DFT results

Stillinger-Weber (force field) run on Zn4Cd2STe5 (Cm) finished: volume = 28.6 Å³/atom
HISS run on (001)-oriented SnPbSe2 surface (Cmmm), film 15.1 angstroms in thickness finished: computed smallest direct gap = 0.778 eV
LDA run on Rh2Ir, film with its surfaces parallel to the (001) planes, thickness ~11 Å, Cu replacing the outermost Ir atoms finished: density of states within about 0.2 eV of the Fermi level = 1.373 states/eV per atom
r2SCAN run on Zn3SSeTe (Imm2), Cl substituting for Se, 1 in 5 finished: lattice constant a = 4.084 Å, lattice constant b = 4.085 Å, lattice constant c = 17.13 Å, mean distance from the doped site to its 4 nearest neighbours = 2.626 Å, change in volume per atom = 1.528 %
LDA run on SnAuPt4 (P21/m), Ag incorporated on the Pt sublattice (next to 1 Au, 10 Pt and 1 Sn), site fraction 1/16 (remark: doubtful: it includes the strain energy of another functional's geometry) finished: substitution energy = 0.03 eV
optB86b-vdW run on Ru2Cl5I (Amm2), neutral Ru-site vacancy, calculated in a cell of 32 atoms finished: density of states within about 0.4 eV of the Fermi level = 0.853 states/eV per atom
HSE06 run on Ga2ZnMgBa (I-4m2) (remark: doubtful: it includes the strain energy of another functional's geometry) finished: energy of formation = -0.35 eV/atom
r²SCAN+D4 run on Li2ZnSiS4 (I-4), (100) surface, 11.1 Å film finished: surface energy = 0.72 J/m2
LDA run on (11-20)-oriented Bi2HgRb2Cs2 surface (R-3m), film 9.5 angstroms in thickness (remark: doubtful: it includes the strain energy of another functional's geometry) finished: surface energy = 0.24 J/m2
PBEsol run on Ru2LaGeSi (I4mm) finished: lowest optical phonon at the zone centre (negative if imaginary) = 117.2 cm⁻¹
LDA run on Pt4CrV3 (I4/mmm) finished: computed band gap = 0.00 eV
r2SCAN run on Sn5C3Ge2 (P3m1), neutral Sn-site vacancy (site 1 of 5), calculated in a cell of 30 atoms finished: mean outward shift of the defect site's first shell of neighbours = 0.392 Å, largest shift of a host atom = 0.482 Å